Calculated properties

Calculations on the MoI$_{2}$ + I⁺ + 2e⁻ channel in the electron ionization of gas-phase MoI$_{3}$ with ωB97M-V//ωB97X-D3(BJ) (remark: not checked against measurements; includes a large, rough spin-orbit shift) yield a thermochemical threshold energy at 0 K of 12.72 eV.
With r2SCAN, we obtain for an In atom (bonded to 4 O; 3.64 Å from the defect) at an O vacancy holding one H (charge -1; as H on metal; the missing O was bonded to 3 In; nearest metals In at 1.6 Å, In at 2.1 Å, Ga at 3.1 Å, In at 3.5 Å and In at 3.6 Å) in amorphous In-Ga oxide (In:Ga = 1:1) (remark: not checked against measurements; a learned potential made the glass; it may ionize in a larger cell; metals trap two of the electrons, and in HSE06 such forms are almost never as stable as charge +1; without the cell's charged background, about 0.2 eV higher per unit of positive charge; with the core hole its sign may differ) an initial-state In 1s binding-energy shift (relative to its element's mean in the defect-free film) of -0.43 eV and an initial-state In 1s binding-energy shift (relative to the same atom without the defect) of 0.05 eV.
Calculations on SmAlO$_{3}$ with the perovskite structure (space group Pnma, zero stress, pseudocubic axes with a ≤ b ≤ c) with PBEsol on r²SCAN+rVV10 geometries (remark: not checked against measurements) yield a mean Born effective charge of O along a of -2.30 e, a mean Born effective charge of O along b of -2.38 e and a mean Born effective charge of O along c of -2.38 e.
With ωB97X-D3(BJ), we obtain for gaseous Co(SiCl3)(CO)4⁺ (doublet, cation of: tetracarbonyl(trichlorosilyl)cobalt) a zero-point energy of 1.079 eV.
Calculations on Co(CH$_{2}$CHCH$_{2}$)(CO)$_{3}$ on Co/Si-terminated CoSi(100) with 14.1 preadsorbed Si atoms per nm² (cell cross-section 1.56 nm^2) with rev-vdW-DF2 yield a net Bader charge on the adsorbate of -0.08 e, a work function change on adsorption of 0.12 eV and a highest harmonic wavenumber of the adsorbate of 3121 cm-1.
With detailed balance with unit sticking on r²SCAN+rVV10//rev-vdW-DF2, we obtain for SiF$_{3}$CH$_{3}$ surface species on a NiSi$_{2}$(111) slab with silicon termination (remark: the same calculation in rev-vdW-DF2 missed its lab check on binding energies) a log10 of the desorption rate constant in s⁻¹ (200 °C) of 12.8, a log10 of the desorption rate constant in s⁻¹ (300 °C) of 13.1 and a log10 of the desorption rate constant in s⁻¹ (400 °C) of 13.3.
Calculations on AsH3 adsorbed on bare θ-TaN(0001), ending in Ta (coverage 1.12 per nm², reacted: split into AsH (on Ta) and 2 × H (on Ta), 2 As-H bonds opened) with vdW-DF2 (remark: the surface is metastable, as it has a lower form) yield a shortest bond from adsorbate As to surface Ta of 2.68 Å.
Calculations on gaseous GaMe2(NiPr2) (name: (diisopropylamido)dimethylgallium) with ωB97M-V without VV10//ωB97X-D3(BJ) (remark: not checked against measurements) yield a mean static electronic polarizability of 20.4 Å³.